compound & system & functional & remark & result \\
\hline
interstitial N2 in low-density a-InGaZnO4 (5.53 g/cm³) & site next to a void, relaxing at q = 0 to an N2 molecule with no N–metal bonds, Fermi level at the CBM, referenced to gas-phase N2 & HSE06 & a learned potential made the glass; not checked against measurements; without dispersion; one site in one model; includes a lasting rearrangement of the glass & formation energy at charge 0 0.67 eV \\
cyclic adsorbate cyclo[C(CCO)CCHCHCH] on a Rh(211) slab & - & optB88-vdW//rev-vdW-DF2 & the same calculation in rev-vdW-DF2 missed its lab check & formation energy relative to H2O(g), CH4(g) and H2(g) 7.44 eV \\
Ru(CH3C(O)CHC(CH2)O)(acac)(CO)2 adsorbed on Ru(0001) & acac: acetylacetonate & rev-vdW-DF2 & this method missed its lab check & formation energy relative to Ru(s), CH4(g), H2O(g) and H2(g) 10.51 eV \\
Br-precovered Mo(110) (5.3 Br per nm²) with adsorbed HCO & simulation cell of 1.12 nm² in the surface plane & rev-vdW-DF2 & this method missed its lab check on clean surfaces; the layer rearranges into a higher form than its reference, and a lower one may exist & formation energy relative to CH4(g), H2O(g) and H2(g) 0.60 eV; adsorption energy penalty vs. the clean surface (positive = weaker binding) 0.41 eV \\
CH3N_ads on iridium (111) & - & rev-vdW-DF2 & this method missed its lab check & formation energy relative to CH4(g), NH3(g) and H2(g) 0.34 eV \\
adsorbed AlI4 on the Al-terminated γ-TiAl(110) surface & - & RPBE//rev-vdW-DF2 & the same calculation in rev-vdW-DF2 missed its lab check & energy of formation from Al(s), HI(g) and H2(g) -4.08 eV \\